Cd$_8$S$_4$Se$_3$Te (Pm) / WC / theoretical gap between filled and empty levels 0.141 eV
Cs2PbO3 (Cmcm), N substituting for O (3-fold site), 16.7% N / DFT-HSE06 / theoretical gap between filled and empty levels 1.993 eV / net spin moment of the cell 1 μB / largest spin moment on one atom 0.616 μB
GaAl3As4 (R3m), Pb substituting for Al (site 3 of 3), 1 in 12 / AM05 / theoretical gap between filled and empty levels 0.000 eV
W$_4$SeTe$_7$ (Cm), Te-site I ($\mathrm{I_{Te}}$) (site 6 of 7), 1 in 14 / DFT-r2SCAN / theoretical gap between filled and empty levels 0.000 eV
InGaSb2 (P3m1) / DFT-HSE06 / theoretical gap between filled and empty levels 0.180 eV
Sn$_2$S$_3$Se (P3m1), S-site Br ($\mathrm{Br_{S}}$) (site 2 of 3), under -1% of biaxial strain in the (0001) plane, 16.7% Br / LDA (VWN) / theoretical gap between filled and empty levels 0.000 eV
Cd5ZnS2Se4 (P3m1), neutral Se-on-S antisite (site 2 of 2), 36-atom cell / PBE0@PBE (remark: doubtful) / theoretical gap between filled and empty levels 2.235 eV
In$_3$GaN$_3$As (Cm), N-site S ($\mathrm{S_{N}}$) (site 1 of 3), under +1% of biaxial strain in the (11-20) plane (on the ordered crystal's own axes), 8.33% S / DFT-PBE / theoretical gap between filled and empty levels 0.000 eV
Ru$_4$Ge$_3$Si (R3), Ru-site Ir ($\mathrm{Ir_{Ru}}$) (next to 6 Ge, 6 Ru and 1 Si), 1 in 16 / DFT-PBEsol / theoretical gap between filled and empty levels 0.000 eV
Ga$_3$Al$_3$P$_2$As$_4$ (P3m1), Al-site Mg ($\mathrm{Mg_{Al}}$) (next to 1 As and 3 P), 1 in 9 / DFT-PBE / theoretical gap between filled and empty levels 0.000 eV
SiGe (Cm), Co substituting for Si (site 4 of 6), 8.33% Co / DFT-PBE / theoretical gap between filled and empty levels 0.000 eV
rock-salt SnTe (Fm-3m), neutral Sn vacancy, 32-atom cell / DFT-HSE06 / theoretical gap between filled and empty levels 0.000 eV / net spin moment of the cell 2 μB / largest spin moment on one atom 0.050 μB
In3P2Sb (I-4m2), neutral Sb-on-P antisite, 30-atom cell / PBE+D3(BJ) / theoretical gap between filled and empty levels 0.021 eV
Ge3Si7 (Cm), In substituting for Ge (site 2 of 3), 11.1% In / RPBE / theoretical gap between filled and empty levels 0.000 eV
In3GaSe4 (Pm), Sn substituting for In (site 1 of 3), 8.33% Sn / DFT (LDA) / theoretical gap between filled and empty levels 0.000 eV
half-Heusler titanium cobalt antimonide, neutral Ti-on-Sb antisite ($\mathrm{Ti_{Sb}}$), 24-atom cell / DFT-r2SCAN / theoretical gap between filled and empty levels 0.000 eV